Simulation summary

CoFe₈Ni₃ (P2/m)
functional: PBEsol
density: 8.531 g/cm³
mean distance to the nearest neighbour: 2.409 Å
lattice constant a: 4.866 Å
lattice constant b: 3.879 Å
lattice constant c: 7.047 Å
β of the conventional cell: 94.02 °

LiAg₂Cl₃ (Cmmm)
functional: r2SCAN
density: 4.478 g/cm³
mean distance to the nearest neighbour: 2.660 Å
lattice constant a: 5.457 Å
lattice constant b: 16.40 Å
lattice constant c: 5.453 Å